Pt2TiAl (I4/mmm, #139) by r2SCAN meta-GGA → occupation n_5d per Pt atom 9.0, band center ε_5d − EF of occupied Pt states -4.26 eV, occupation n_3d per Ti atom 2.8, band center ε_3d − EF of occupied Ti states -2.82 eV, occupation n_3p per Al atom 2.4, band center ε_3p − EF of occupied Al states -4.30 eV
Li4GaTaO6 (C2, #5) by r2SCAN meta-GGA → average electron effective mass 1.30 mₑ
K2EuGeSe5 (P21/c) by HSE06 hybrid DFT → calculated smallest direct band-gap energy Eg,dir 1.66 eV; vs measured: band gap = 1.84 eV (monoclinic)
ZrVO4 (I41/a) by r2SCAN+U → hole effective mass in the ab plane 5.0 mₑ, effective hole mass along the crystallographic c axis 1.2 mₑ
CaHfNi2 (P4/mmm, #123) by r2SCAN meta-GGA → cell volume per atom 17.9 A^3/atom
LiRhH3 (Pm-3m) by r2SCAN meta-GGA → occupation n_4d per Rh atom 8.5, band center ε_4d − EF of occupied Rh states -2.80 eV, occupation n_1s per H atom 1.2, band center ε_1s − EF of occupied H states -5.78 eV
Rh2PtB2 (Cc, #9) by r2SCAN meta-GGA → L* 72, CIELAB red-green coordinate a* 5, color parameter b* 1, chroma C* 5
Sr2MnTaO6 (P21/c, #14) by r2SCAN+U → occupation n_3d per Mn atom 4.9, band center ε_3d − E_VBM of occupied Mn states -4.09 eV, occupation n_5d per Ta atom 2.4, band center ε_5d − E_VBM of occupied Ta states -4.87 eV, occupation n_2p per O atom 5.1, band center ε_2p − E_VBM of occupied O states -3.41 eV